When the gas-phase dissociation MoOF⁻ → MoF⁻ + O is calculated with ωB97M-V//ωB97X-D3(BJ) (remark: not checked against measurements; a ground state's spin is unsure), the energy of dissociation at 0 K is 6.82 eV.